First-principles data

Within r2SCAN, Ta9VO25(101) surface [I-4, no. 82] is found to have a surface energy per unit area of 1.02 J/m².
Within r2SCAN, Ti4CN2(201) surface [Cmmm, no. 65] is found to have a surface energy per unit area of 1.82 J/m².
Within r2SCAN, Mg2HfZr3N6(10-18) surface [P63/mmc, no. 194] is found to have a surface energy per unit area of 2.10 J/m².
The (212) surface of Fe2PdPt [P4/mmm] was studied in r2SCAN, where its surface energy per unit area equals 2.03 J/m².
NaSrI2Br(010) surface [Pnma, no. 62] was studied in r2SCAN, where its surface energy per unit area equals 0.22 J/m².
Mg2InGa4(130) surface [Imm2, no. 44] was studied in r2SCAN, where its surface energy per unit area equals 0.68 J/m².
Within r2SCAN, Ni5Si3(011) surface [C2/c, no. 15] (spin polarization neglected) is found to have a surface energy per unit area of 2.05 J/m².
Within r2SCAN, Co5CdIn10(201) surface [Pm, no. 6] is found to have a surface energy per unit area of 0.89 J/m².
Within r2SCAN, the (100) surface of Mg4SnAs2Se3 [I-4m2] is found to have a surface energy per unit area of 0.63 J/m².
NbBe2C2(01-12) surface [P-3m1, no. 164] was studied in r2SCAN, where its surface energy per unit area equals 1.85 J/m².
Hf6InSb(221) surface [Pm-3, no. 200] was studied in r2SCAN, where its surface energy per unit area equals 1.65 J/m².
GeV2O4(111) surface [Fd-3m, no. 227] was studied in r2SCAN+U, where its surface energy per unit area equals 0.83 J/m².